Formula & Symmetry & Functional & Result \\
\hline
Fe$_2$Ni$_3$Pt$_5$ & C2/m & PBEsol & net spin moment 0.95 Bohr magnetons per atom \\
AgNi$_4$Pt$_3$ & P2/m & r2SCAN & net spin moment 0.48 Bohr magnetons per atom \\
Ir2Pd2CoNi3Si4 & Amm2 & r2SCAN & formation enthalpy -0.54 eV/atom \\
CoF$_6$Ru & P312 & MACE-MPA-0 (machine-learned potential) & Hill shear modulus 26.31 GPa; E$_{VRH}$ 67.62 GPa; elastic constant C$_{11}$ 80.75 GPa; elastic constant C$_{12}$ 36.37 GPa; elastic constant C$_{13}$ 36.95 GPa; elastic constant C$_{33}$ 90.90 GPa \\